First-principles data

Ga in place of one Ta atom 1.2 Å below the Si-terminated TaSi2(10-12) surface, Ga relaxes off the site by RPBE on rescaled rev-vdW-DF2 geometries (remark: the same calculation in rev-vdW-DF2 missed its lab check on pure metals) => substitution energy (Ga taken from gaseous GaH3 minus 3/2 H2, Ta returned to solid Ta) 0.55 eV, segregation energy (from the like site 4.2 Å deep, negative if this site is favored) -2.14 eV
SiO2 on Si(001), Si atom (bonded to 3 O at 1.61 to 1.62 Å and 1 Si at 2.32 Å; 1.4 Å from the defect's centre; 5.1 Å into the amorphous SiO2 from the interface) at an O vacancy (charge 0; 5.3 Å into the amorphous SiO2 from the interface) in a stack by PBEsol ΔSCF on HSE06 geometries (remark: atoms' shifts narrowly missed their lab check; one small model of the interface; the frozen core made Si's shifts 12% too large in test molecules; includes this model's interface dipole) => core-level Si 2p binding-energy shift (relative to the mean line inside the Si without the defect) 3.06 eV, initial-state part of the Si 2p shift (relative to the mean line inside the Si without the defect) 1.06 eV, final-state (screening) part of the Si 2p shift (relative to the mean line inside the Si without the defect) 2.00 eV
α-cristobalite SiO2(101) with 4.9 single Si-OH groups per nm², reaction O-HfCl3* + glycol → O-HfCl2(OCH2CH2OH)* + HCl (co-reactant's ligand exchange; following O-H* + HfCl4 → O-HfCl3* + HCl; the grafted Hf is bonded to one O and one OH of the surface), 1.63 nm² cell by transition-state theory on r2SCAN+rVV10 (remark: this method missed its lab check on barriers; a lower path may exist; the products lie above the transition state) => log10 of the rate constant of crossing the barrier in s⁻¹ (from the adsorbed state, 100 °C) 3.3, log10 of the rate constant of crossing the barrier in s⁻¹ (from the adsorbed state, 200 °C) 5.2, log10 of the rate constant of crossing the barrier in s⁻¹ (from the adsorbed state, 300 °C) 6.5, log10 of the rate constant of crossing the barrier in s⁻¹ (from the adsorbed state, 400 °C) 7.3
O vacancy near the interface of SiO2 on 4H-SiC, polar (0001)/(000-1) faces, 3.5 Å into the amorphous SiO2 from interface 1, the Si face, (0001), of 4H-SiC against SiO2, total charge 0, reaction: Si-Si + H2 → Si-H + H-Si by r2SCAN + transition-state theory with a kT/h prefactor (remark: one path at one site in one model; not checked against measurements) => log10 of the zero-point-corrected forward rate per second (at 125 °C) -8.9, log10 of the zero-point-corrected forward rate per second (at 400 °C) 0.2, log10 of the zero-point-corrected reverse rate per second (at 125 °C) -23.5, log10 of the zero-point-corrected reverse rate per second (at 400 °C) -8.4
Ir(111)-(2×2)-O (θ = 1/4, fcc sites), surface O atom (bonded to 3 Ir, and to Ti of the adsorbate; 0.1 Å above the adsorbate-free surface's top heavy atom) beside intact adsorbed Ti(NMe2)4, coverage 0.98 per nm² by RPBE ΔSCF on r2SCAN+rVV10 geometries (remark: its lab check passed, but had no case like this; partly dissociated, with a bond stretched by over 18%) => core-level O 1s binding energy (from the Fermi level, calibrated to one measured line) 530.58 eV
P in fcc Rh (at the Σ5 (001) twist GB), 1.38 solute atoms per nm² by PBEsol (remark: the same calculation in r2SCAN missed its lab check) => segregation energy from its most stable site in bulk Rh (negative if bound) (most stable site) -1.17 eV
near-interface Ge dangling bond backed by three O, GeO2 on Ge(001), 3.7 Å into the amorphous GeO2 from interface 2, total charge 0, reaction: Ge• + H2 → Ge-H + H by HSE06 (remark: one path at one site in one model; not checked against measurements) => forward barrier 1.21 eV, reverse barrier 0.21 eV, reaction energy (final less initial state) 1.00 eV
bare W(100) slab, one impact of a neutral 15 eV He atom, incident along the normal, on a line that passes 0.81 Å from W at the top and 1.67 Å from W 1.5 Å below the top, slab at 0 K, depths below the host's highest atom, negative above it by r2SCAN molecular dynamics (remark: one trajectory, not a mean) => kinetic energy of the slab (at 0.5 fs) 0.00 eV, kinetic energy of the slab (at 2.9 fs) 0.00 eV, kinetic energy of the slab (at 5.3 fs) 0.00 eV, kinetic energy of the slab (at 7.8 fs) 0.00 eV, kinetic energy of the slab (at 10.6 fs) 0.07 eV, kinetic energy of the slab (at 11.1 fs) 0.13 eV